Within ωB97M-V//ωB97X-D3(BJ), the gas-phase ligand exchange NiCp(NO) + Al(CH3)3 → Ni(CH3)(NO) + Al(CH3)2Cp (remark: not checked against measurements; spin-contaminated) is found to have a singlet TS enthalpy at 298 K with respect to the isolated reactants (step 1 of 2) of -2.5 kJ/mol.